Computed values

orthorhombic CoCuAg$_{8}$ in Cmmm | HSEsol (remark: not the ground state) | magnetic moment 0.20 μ_B/atom